Calculated properties

With r²SCAN, we obtain for NbTiZr₂N₄ [P4mm, No. 99] a formation energy from the elements of -1.70 eV per atom.
With HSE06, we obtain for the V_Y⁰ defect (next to 2 Pt and 14 Zn) in Zn₉Pt₂Y₃ [C2/m, No. 12] (28 atoms per supercell) an electronic density of states near the Fermi level (within about 0.4 eV) of 0.374 states/eV per atom.
With PET-OMat-S (machine-learned potential), we obtain for Cd₄AsSe₂I [I4̄, No. 82] a V/N of 32.4 A^3/atom.
Calculations on the (100) surface plane of SnNi₈As₂ [P1̄, No. 2] (8.2 Å slab) with LDA (remark: doubtful: it includes the strain energy of another functional's geometry) yield a surface energy of 1.77 J/m².